Computed values

* MnCo2Fe9 in P4/mmm: DFT (PBEsol) (remark: doubtful) polycrystalline transverse sound velocity 4.044 km s⁻¹, Debye temperature (elastic) 614.0 K
* Cs4RbKBi2 in P-62m: MACE-MPA-0 (machine-learned potential) polycrystalline transverse sound velocity 0.972 km s⁻¹, Debye temperature (elastic) 84.14 K
* Sc4CoCu3 in P4/mmm: r2SCAN meta-GGA polycrystalline transverse sound velocity 2.988 km s⁻¹, Debye temperature (elastic) 388.6 K
* Ba2PtCu in P2_1/m: HSE06 hybrid DFT polycrystalline transverse sound velocity 1.405 km s⁻¹, Debye temperature (elastic) 146.9 K
* W2CoPt9 in P4/mmm: r2SCAN meta-GGA polycrystalline transverse sound velocity 2.305 km s⁻¹, Debye temperature (elastic) 311.5 K
* MgRhF6 in P-3: SevenNet-0 (machine-learned potential) polycrystalline transverse sound velocity 2.338 km s⁻¹, Debye temperature (elastic) 318.6 K
* NbIr3Ga2 in P4/mmm, at 5 GPa: HSE06 hybrid DFT (remark: doubtful) polycrystalline transverse sound velocity 2.865 km s⁻¹, Debye temperature (elastic) 394.7 K
* Pd5Co2Sn in I4/mmm: r2SCAN meta-GGA polycrystalline transverse sound velocity 2.260 km s⁻¹, Debye temperature (elastic) 309.2 K
* Sc2TeSe in P1: SevenNet-l3i5 (machine-learned potential) polycrystalline transverse sound velocity 2.446 km s⁻¹, Debye temperature (elastic) 285.5 K
* Al2OTe2 in Imm2: DFT (PBEsol) polycrystalline transverse sound velocity 1.865 km s⁻¹, Debye temperature (elastic) 202.4 K
* CrAu3 in Pm-3m: r2SCAN meta-GGA polycrystalline transverse sound velocity 1.262 km s⁻¹, Debye temperature (elastic) 165.4 K
* SrSbO3 in C2/m: DFT (PBEsol) polycrystalline transverse sound velocity 2.837 km s⁻¹, Debye temperature (elastic) 391.2 K
* VPd5Si in P4/mmm, on the lattice of TiPd5Si: r2SCAN meta-GGA polycrystalline transverse sound velocity 2.770 km s⁻¹, Debye temperature (elastic) 374.8 K
* MnFe2Pt9 in P4/mmm: r2SCAN meta-GGA (remark: not the ground state) polycrystalline transverse sound velocity 2.269 km s⁻¹, Debye temperature (elastic) 308.6 K
* Pb3ZnSSe3 in Cm: r2SCAN meta-GGA polycrystalline transverse sound velocity 1.409 km s⁻¹, Debye temperature (elastic) 153.1 K
* Mn2Ti2CSi2 in I4/mmm: DFT (PBEsol) polycrystalline transverse sound velocity 4.491 km s⁻¹, Debye temperature (elastic) 643.7 K
* SrCuZnAs2 in F222, F222 order: PET-OMAD-S (machine-learned potential) polycrystalline transverse sound velocity 1.945 km s⁻¹, Debye temperature (elastic) 240.4 K
* Ta2CrGe3C6 in P3m1, on the lattice of Ta2TiGe3C6: r2SCAN meta-GGA polycrystalline transverse sound velocity 3.538 km s⁻¹, Debye temperature (elastic) 498.8 K
* CoNiGa2 in P4mm: MACE-MPA-0 (machine-learned potential) polycrystalline transverse sound velocity 2.479 km s⁻¹, Debye temperature (elastic) 360.6 K
* Cd3Zn2Se4Te in Imm2: r2SCAN meta-GGA polycrystalline transverse sound velocity 1.866 km s⁻¹, Debye temperature (elastic) 207.1 K
* ZrPt6Ag in Cmmm, Cmmm order: SevenNet-l3i5 (machine-learned potential) polycrystalline transverse sound velocity 1.841 km s⁻¹, Debye temperature (elastic) 243.5 K
* Mg4Pd2GaAl in P-62m: PET-MAD-S 1.6 (machine-learned potential) polycrystalline transverse sound velocity 2.959 km s⁻¹, Debye temperature (elastic) 375.5 K
* CsHg2InTe4 in I222: r2SCAN meta-GGA polycrystalline transverse sound velocity 1.083 km s⁻¹, Debye temperature (elastic) 103.2 K
* CuAgAl2Te4 in Aem2: PET-MAD-S 1.6 (machine-learned potential) polycrystalline transverse sound velocity 1.829 km s⁻¹, Debye temperature (elastic) 198.5 K